Calculated properties

UK5O5 (C2/m) was studied in r²SCAN+U, where its effective mass of electrons along the crystallographic b axis equals 0.71 m_0, its electron effective mass at 7° from the c axis equals 0.99 m_0 and its electron effective mass m* along a direction tilted 7° from the reciprocal axis a* equals 1.3 m_0.

Within r²SCAN, ZnAg3Li3F8 (R-3m) is found to have an electron effective mass in the ab plane of 0.80 m_0 and an effective mass of electrons along the crystallographic c axis of 0.61 m_0.

RhSbSe (Pca2_1) was studied in r²SCAN, where its a-axis electron effective mass equals 0.79 m_0, its effective mass of electrons along the crystallographic c axis equals 0.93 m_0 and its effective mass of electrons along the crystallographic b axis equals 1.2 m_0.

YAtBr2 (C2/m) was studied in r²SCAN+rVV10, where its conduction-band effective mass at 4° from [10−1] equals 2.2 m_0 and its me* perpendicular to that axis equals 0.69 m_0.

Within r²SCAN, Ba4B8TeO19 (Cc) is found to have an effective mass of electrons along the crystallographic b axis of 6.1 m_0, a conduction-band effective mass normal to the (001) plane of 8.6 m_0 and an a-axis electron effective mass of 18 m_0.

Within r²SCAN+U, VAlSr2O5 (Ima2) is found to have an effective mass of electrons along the crystallographic c axis of 0.71 m_0 and an effective mass of electrons along the crystallographic b axis of 0.79 m_0.

SrSnO3 (C2221) was studied in r²SCAN, where its effective mass of electrons along the crystallographic b axis equals 0.33 m_0, its effective mass of electrons along the crystallographic c axis equals 0.34 m_0 and its a-axis electron effective mass equals 0.35 m_0.

ZrNa2Se2S (C2/m) was studied in r²SCAN, where its effective mass of electrons along the crystallographic b axis equals 0.53 m_0, its conduction-band effective mass at 9° from [101] equals 0.63 m_0 and its conduction-band effective mass at 7° from [10−1] equals 1.6 m_0.

CuSe2O5 (C2/c) was studied in r²SCAN+rVV10, where its electron effective mass at 32° from c* equals 4.5 m_0, its electron effective mass at 32° from the a axis equals 8.9 m_0 and its effective mass of electrons along the crystallographic b axis equals 11 m_0.

Within r²SCAN+U, MnSO4 (P-1) is found to have an effective electron mass along a direction 11° from [010] of 0.97 m_0, an electron effective mass at 20° from the a axis of 1.6 m_0 and an electron effective mass at 19° from c* of 1.8 m_0.

LaCaON (Pmma) was studied in r²SCAN, where its a-axis electron effective mass equals 0.53 m_0, its effective mass of electrons along the crystallographic c axis equals 0.78 m_0 and its effective mass of electrons along the crystallographic b axis equals 0.86 m_0.

Within r²SCAN+U, Co2MnFe3P6O24 (R3) is found to have an electron effective mass in the ab plane of 36 m_0 and an effective mass of electrons along the crystallographic c axis of 13 m_0.

Within r²SCAN+rVV10, RbLaSiSe4 (P21) is found to have an effective mass of electrons along the crystallographic b axis of 0.73 m_0, an a-axis electron effective mass of 1.2 m_0 and a conduction-band effective mass normal to the (001) plane of 8.5 m_0.

Within r²SCAN, ZnHo2S4 (Pnma) is found to have an effective mass of electrons along the crystallographic b axis of 0.35 m_0, an a-axis electron effective mass of 0.81 m_0 and an effective mass of electrons along the crystallographic c axis of 2.1 m_0.

HfH2P2O6 (P-3) was studied in r²SCAN+rVV10, where its electron effective mass in the ab plane equals 0.76 m_0 and its effective mass of electrons along the crystallographic c axis equals 2.6 m_0.

AuFe2TlCl8 (P-1) was studied in r²SCAN+U+rVV10, where its conduction-band effective mass at 2° from [1−10] equals 7.1 m_0 and its conduction-band effective mass at 6° from [101] equals 38 m_0.